Simulation summary

Compound, Space group, Case, Theory, Remark, Result
the gas-phase dissociative electron attachment e⁻ + CFCl2 → CFCl⁻ + Cl, -, -, PBE0-D3(BJ)//ωB97X-D3(BJ), not checked against measurements, 0 K thermochemical limit for the reaction 1.66 eV
CH₃CH₂CH₂* on Si-terminated CoSi₂(111), -, -, optB88-vdW//rev-vdW-DF2, the same calculation in rev-vdW-DF2 missed its lab check, "formation energy (reference species: CH₄(g), H₂(g)) 1.27 eV"
clean (10-10)-oriented InN surface, -, "reaction Ge (adatom) + In (top layer) → Ge (top layer) + In (adatom) (an adatom's exchange into the top layer), slab model with a 1.61 nm² lateral cell", transition-state theory on r²SCAN+rVV10, not checked against measurements, log10(k/s⁻¹) at 400 °C 7.0; log10(k/s⁻¹) at 550 °C 7.9; log10(k/s⁻¹) at 700 °C 8.6
CoAl(110) slab with Al/Co termination and a CH₃O adsorbate layer, -, slab area 0.91 × 10⁻¹⁴ cm² per cell, rev-vdW-DF2, the surface itself rearranges; at best metastable in rev-vdW-DF2, surface work function at 13.2 adsorbates/nm² 3.11 eV; average QTAIM (Bader) charge per adsorbate at 13.2 nm⁻² -0.83 e
vanadium disilicide, P6₂22, 0.2 at% V above stoichiometry, PBEsol + transition-state theory with r²SCAN vibrations, the same calculation in r2SCAN missed its lab check on diffusion in compounds; leaves out a mechanism that could be faster; a lower path may exist, activation energy for net-transport (non-tracer) diffusion of V in the basal plane at 300 °C 5.52 eV; common logarithm of the basal-plane net-transport diffusivity (not the tracer value) of vanadium in cm²/s at 100 °C -75.5; common logarithm of the basal-plane net-transport diffusivity (not the tracer value) of vanadium in cm²/s at 300 °C -49.5; common logarithm of the basal-plane net-transport diffusivity (not the tracer value) of vanadium in cm²/s at 400 °C -42.3
low-density amorphous InGaZnO₄ (5.53 g/cm³), -, "O atom (bonded to 3 In and 1 Zn; 2.84 Å from the defect) at interstitial H (charge -1; as H on metal; nearest metals Zn at 1.7 Å, In at 1.9 Å, Zn at 2.9 Å, In at 2.9 Å and In at 3.4 Å)", DFT-r2SCAN, "such values missed their lab check; a learned potential made the glass; usually not the lowest form at this charge; the sign means little, as η is near 1", ¹⁷O quadrupole coupling C_Q (eQV_zz/h) 1.97 MHz; EFG asymmetry parameter η 0.99
"Sn-doped 4H-SiC (P6₃mc, 1.56% of Si sites substituted, 7.6×10²⁰ cm⁻³)", -, "uncharged dopants in a regular array, each on a hexagonal site next to 4 carbon atoms, r2SCAN lattice as before doping, 3m symmetry at the dopant, SOC ignored", HSE06 on r²SCAN geometries, "not checked against measurements; another form is close in energy, and other methods may prefer it", "change in VBM energy due to doping, with the host atom cores as reference 0.008 eV; retained spectral weight at the valence band maximum (VBM) 96 %; proportion of the VBM wavefunction residing on Sn 1.5 %; doping-induced conduction band edge shift (aligned at the host cores) 0.004 eV; retained spectral weight at the conduction band minimum (CBM) 96 %; percentage contribution of tin to the conduction band minimum (CBM) 1.4 %"
amorphous SiO2 with 4.1 OH per nm², -, "reaction O-H* + Hf(NO3)4 → O-Hf(NO3)3* + HNO3 at a full inhibitor layer of bis(dimethylamino)dimethylsilane (bound by SiMe2(NMe2)2 + H* → SiC4H12N* + C2H7N; 2.1 per nm²), less one molecule per cell,, 1.45 nm² cell, gas at 10 Pa", transition-state theory on r²SCAN+rVV10, not checked against measurements; one patch of a glass that a learned potential made; the reference layer relaxed to a lower form; the slab has a lower form; with estimated vibrations, "Arrhenius activation energy of the surface reaction starting from the adsorbed state at 250 °C 0.25 eV; log10 of the forward prefactor in s⁻¹ at 250 °C, with the adsorbed state as the initial state 11.1; log10 of the surface reaction rate constant relative to the adsorbed state, k in s⁻¹, T = 250 °C 8.8; base-10 logarithm of the reverse rate coefficient in s⁻¹ at 250 °C 13.0; k_B T² d ln k_des/dT for the gaseous product at 250 °C 0.58 eV; log10 of the product desorption prefactor in s⁻¹ (250 °C) 18.0"
wurtzite CdSe, P63mc, Si on Cd's site, DD-RSH-CAM, a further charge may be stable, highest stable charge q 2 e; minimum stable charge state 0.00 e
bixbyite In2O3, Ia-3, "Y on In's site, charge +1, spin 1/2, on the In site with 6 O at a mean 2.19 Å, about C2 symmetry, nucleus: In with 6 O at 2.12 to 2.26 Å, 2.26 Å from the atom with the most spin, mean of 2 alike", r²SCAN on HSE06 geometries, the isotropic part lacks core polarization, ¹¹⁵In isotropic hyperfine constant -51.6 MHz; b(¹¹⁵In) (A∥ = a + 2b) -1.38 MHz
the gas-phase reaction WBr6 + H2O → WBr5(OH) + HBr, -, -, ωB97M(2)//PBE0-D3(BJ), not checked against measurements, reaction enthalpy at 298 K -4.3 kJ/mol
the gas-phase dissociation WFCl → WCl + F, -, -, PBE0-D3(BJ)//ωB97X-D3(BJ), "not checked against measurements; includes a large, rough spin-orbit shift; a ground state's spin is unsure", "bond strength (BDE, 0 K) 5.64 eV"
a-Si₃N₄ with an areal density of 4.3 per nm² for NH₂ and 4.3 per nm² for NH, -, "reaction RuO4 → RuO4* (in which the surface's Si-N bond parts) at a full inhibitor layer of 1,2,4-triazole (bound by triazole + NH2* → C2H2N3* + NH3; 3.4 per nm²), lateral cell area 1.16 nm², under 10 Pa of gas", transition-state theory on r²SCAN+rVV10, "not checked against measurements; a structure isn't fully relaxed; from a constrained structure, not a true saddle; its edge-sharing tetrahedra may be unusually reactive; one patch of a glass that a learned potential made; the final products' energy is unknown; the slab has a lower form; with estimated vibrations", "log10 of the net rate per site in s⁻¹ at 150 °C, ignoring competing reactions -31.5; log10 of the net rate per site in s⁻¹ at 250 °C, ignoring competing reactions -25.4; log10 of the net rate per site in s⁻¹ at 350 °C, ignoring competing reactions -21.1"
4H-carborundum, P6₃mc, "complex formed by interstitial C and B at the Si position, 4H phase, S = 1/2 center at the Si h site, net charge 0 e, local symmetry close to Cs", PBEsol on HSE06 geometries, -, spin population summed over all B atoms 0.00 electrons; spin population summed over all C atoms 0.74 electrons; spin population summed over all Si atoms 0.26 electrons
hafnon (hafnium(IV) silicate), -, "complex formed by H at an interstitial site and Y at the Hf position, charge 0, C1 symmetry, local vibrational mode: the highest of 4, mainly a stretch of O-H", DFT-r2SCAN, -, "mode kinetic energy fraction on the defect H 0.94; modal KE fraction (O neighbour, 0.99 Å from defect H) 0.06; angle between the c axis and the displacement of the defect H atom 86 °"
gallium mononitride, -, "complex formed by F at an interstitial site and O at the N position, charge +1, spin 1/2, about C1 symmetry, nucleus: N with 4 Ga at 1.93 to 1.96 Å, 2.77 Å from the atom with the most spin", DFT-HSE06, this charge is never the stable one, ¹⁴N A-tensor eigenvalue of smallest magnitude 8.44 MHz; ¹⁴N A-tensor eigenvalue of intermediate magnitude 8.56 MHz; largest-magnitude principal component of the nitrogen-14 hyperfine interaction 20.3 MHz; core-polarization correction to the ¹⁴N Fermi-contact hyperfine coupling -3.78 MHz
ligand exchange in water ([Au(H₂O)₂]⁺ + C₆H₄N₃⁻ ⇄ [Au(C₆H₄N₃)(H₂O)] + H₂O), -, "ligand, in any protonation state: benzotriazole", ωB97M-V/C-PCM//B3LYP-D4 with no outer waters, the same calculation in ωB97M-V/SMD missed its lab check, log₁₀ K_bind (25 °C) 20.7
cyclo[C(O)CCCHCHCHCHCH]* → CCCHCHCHCHCHCO* on Cu(111), -, -, harmonic transition-state theory on optB88-vdW//rev-vdW-DF2, "the same calculation in rev-vdW-DF2 missed its lab check on barriers; a lower path, on which other bonds change too, may exist", "log10 of the forward rate coefficient in s⁻¹ at 200 °C -2.8; log10 of the forward rate coefficient in s⁻¹ at 300 °C 0.0; log10 of the forward rate coefficient in s⁻¹ at 400 °C 1.9; log10 k_b(300 °C) in s⁻¹, backward reaction 1.4"
CO₂ adsorbed on the Ni(111) surface, -, -, rev-vdW-DF2, -, intra-adsorbate O–C bond length 1.17 Å
reaction Ta(N(CH3)2)* + H* → Ta* + HN(CH3)2* on Al-terminated Al3Ta(110), -, -, harmonic transition-state theory on optB88-vdW//rev-vdW-DF2, "the same calculation in rev-vdW-DF2 missed its lab check on barriers; the saddle is only one stage's, and another may be higher; DFT didn't follow the whole path", "log10 of the forward reaction rate per site in s⁻¹ at unit coverages and 200 °C -0.6; log10 of the forward reaction rate per site in s⁻¹ at unit coverages and 300 °C 1.6; log10 of the forward reaction rate per site in s⁻¹ at unit coverages and 400 °C 3.2; log10 of the reverse rate constant in s⁻¹ at 300 °C, per site at unit coverages 7.7"
gas-phase reaction WO(OiPr)4 → WO(OH)(OiPr)3 + propene, -, -, PBE0-D3(BJ), not checked against measurements, one-step activation enthalpy at 298 K 218.3 kJ/mol; activation entropy ΔS‡ at T = 298 K and p = 1 bar for a single step 3 J/(mol K)
"H-saturated Ge(100)-2×1 (two H per dimer, one on each Ge)", -, "band of the symmetric C-H stretch of CH3 bonded to Si (3 modes per cell) at the reacting site after the step Ge-H* + SiMe3(NMe2) → Ge-SiMe3* + HNMe2, computational cell 1.3 nm² in area", DFT-PBEsol, the product may have lower forms, intensity-weighted mean harmonic frequency 2939 cm^-1
zinc-blende InSb, F-43m, "interstitial Ti, in the growth that favours it most, with chemical potentials relative to the elements of -0.82 eV for Ti", r²SCAN+rVV10 with HSE06 band edges, an unsure finite-size correction; a lower state may be missing; not checked against measurements, ΔE_f(q = +3) with the Fermi energy at the VBM 1.39 eV; ΔE_f(q = +2) with the Fermi energy at the VBM 1.39 eV; ΔE_f(q = +1) with the Fermi energy at the VBM 1.61 eV; defect formation energy with E_F halfway between the VBM and CBM 1.75 eV
Zr on Mo's site beside a vacancy of Te in free-standing monolayer 2H-MoTe2, -, -, r²SCAN+rVV10, not checked against measurements, E_b for neutral defects (> 0 is attractive) 0.30 eV